At the PBEsol level, Hf4AuGeC2 (space group #187) (remark: without LO-TO splitting) shows a highest zone-center phonon of 581 cm-1.
At the SevenNet-0 (machine-learned potential) level, PbLaZnNbO6 (space group #146) (remark: without LO-TO splitting) shows a highest zone-center phonon of 714 cm-1.
According to HSE06, Rb5CuSbAs (space group #160) (remark: without LO-TO splitting) has a highest zone-center phonon of 250 cm-1.
According to rVV10, GeSe2 (space group #166) (remark: without LO-TO splitting) has a highest zone-center phonon of 244 cm-1.